{"formula": "Ti6RhNi", "sg": "Pm-3", "xc": "MACE-MPA-0 (machine-learned potential)", "lowest zone-center optical phonon frequency (negative if imaginary) [cm⁻¹]": 112.6}
{"formula": "ordered W₀.₅Mo₀.₅Ge₂", "sg": "Cmmm", "xc": "hybrid DFT (HSE06)", "average DOS within approximately ±0.2 eV of the Fermi level [states/eV per atom]": 0.083}
{"formula": "Hf₂IrPd", "sg": "I4/mmm", "xc": "RPA@r2SCAN", "remark": "doubtful: it includes the strain energy of another functional's geometry", "E_f [eV/atom]": -0.80}
{"formula": "AcHgO₆I", "sg": "P312", "xc": "AM05", "harmonic mean of the directional hole effective masses [m₀]": 4.396}
{"formula": "SiC", "sg": "Imm2", "measured": "SiC (6H, P63mc): thermal conductivity 4.9 W/(cm K) (293 K, doping 1e17 cm-3)", "xc": "DFT (r2SCAN)", "lowest zone-center optical phonon frequency (negative if imaginary) [cm⁻¹]": 268.0, "κ_l,avg (300 K) [W/m·K]": 218.8, "mean phonon thermal conductivity κ_ph at room temperature, excluding phonon-isotope scattering [W/m·K]": 239.2}
{"formula": "VPd₃Se₄", "sg": "P4̄3m", "xc": "hybrid DFT (HSE06)", "atomic volume [Å³ per atom]": 25.5}
{"formula": "PbO", "sg": "Pnma", "case": "under an applied pressure of 2 GPa", "xc": "r2SCAN+rVV10", "relative volume change [%]": -5.932}
{"formula": "Cu₃In", "sg": "Pm3̄m", "xc": "SG4", "atomic volume [Å³ per atom]": 13.7}